DFT results

## Bi2PrZn3 [P-3m1, trigonal], (0001) biaxial strain, ε = +2.4%
PET-OMat-S (machine-learned potential) results
average volume per atom: 24.7 A^3/atom

## KAlSnPbO6 [R3]
PBEsol results
average volume per atom: 12.8 A^3/atom

## ZnAgSeH [R-3m, rhombohedral]
r2SCAN results
hole conductivity effective mass (directional harmonic mean): 0.427 m_e

## MgSn2O3 [C2/m], -2% biaxial strain in the (001) plane
r²SCAN+D3(BJ) results
average volume per atom: 16.1 A^3/atom

## La2Ag3AlSn4 [P-4m2]
HSE06 results
remark: doubtful: it includes the strain energy of another functional's geometry
ΔEf: -0.46 eV per atom

## Mo3Te4 [R-3]
BEEF-vdW results
remark: doubtful: it includes the strain energy of another functional's geometry
ΔEf: -0.22 eV per atom

## Co5Pd3 [R3m]
PET-OMat-S (machine-learned potential) results
elastic constant C44: 65.75 GPa
ν_VRH: 0.306
isotropic aggregate VP: 5.308 km s⁻¹
transverse acoustic velocity vT in polycrystalline form: 2.805 km s⁻¹
Debye temperature (elastic): 399.7 K

## HfGeO4 (hafnium germanate) [I41/a, tetragonal]
PBEsol results
calculated lowest direct band-gap energy E_dir: 4.326 eV